Simulation summary

According to r2SCAN ΔSCF on r2SCAN+rVV10 geometries, an O atom (bonded to C, and to Zn of the surface; accepting an H bond from O) of intact adsorbed CO on hydroxylated (0001) slab of wurtzite ZnO (bridging OH: 5.6 nm⁻²) (θ = 0.92 nm⁻²) (remark: the slab has an unscreened polarization field; a bond of the surface opens) has a final-state contribution to the O 1s core-level shift relative to the substrate peak of 0.72 eV.